First-principles data

At the PBEsol ΔSCF on r2SCAN+rVV10 geometries level, a surface Ta atom (bonded to 10 Ta, and to Cl and W of the adsorbate; 0.1 Å above the adsorbate-free surface's top heavy atom) beside the adsorbed product of the step WCl4* → WCl3* + Cl* (earlier: WCl5 dissociates at its bond to Cl) on bare (110)-oriented tantalum surface (surface coverage 0.81 nm⁻²) (remark: its lab check passed, but had no case like this; the product may have lower forms) shows a Ta 4f7/2 binding energy (referenced to the Fermi level, calibrated to one measured line) of 22.14 eV and a Ta 4f7/2 BE shift from the substrate signal of 0.57 eV.